DFT results

Calculations on Li3Cr2MnO6 (P-1) with PBE+U yield a lattice constant a of 2.980 Å, a lattice constant b of 6.000 Å and a lattice constant c of 6.605 Å.

Calculations on a sheet of BiSbTe3 (+2% biaxial strain in its plane) with DFT (LDA) yield an electron affinity of 4.87 eV.